Si(001)-(2×1) surface terminated with hydrogen except at the reaction site, band of the antisymmetric Si-H stretch of SiH3 bonded to Ge (2 modes per cell) at the reacting site after the step SiH3CH3(g) → SiH3* + CH3* (at neighbouring atoms of two dimers in one row (bare Ge and bare Ge)), 2.4 nm² cell by rev-vdW-DF2 (remark: the product may have lower forms) => harmonic freq. (intensity-weighted avg.) 2146 1/cm
amorphous SiO2 with 4.1 Si-CH3 per nm², band of the umbrella of CH3 bonded to Si (6 modes per cell), 1.5 nm² cell by DFT-PBEsol (remark: such values missed their lab check in r2SCAN+rVV10; one small patch, and a learned potential made the glass) => harmonic freq. (intensity-weighted avg.) 1215 1/cm